Calculated properties

formula & space group & case & theory & net spin on all the Hf atoms [electrons] & net spin on all the O atoms [electrons] & net spin on all the Se atoms [electrons] \\
\hline
monoclinic HfO2 & P21/c & Se on O's site, charge -1, spin 1/2, on the O site with 3 Hf at a mean 2.08 Å, about C1 symmetry & DD-PBE0 on HSE06 geometries & 0.67 & 0.32 & 0.01 \\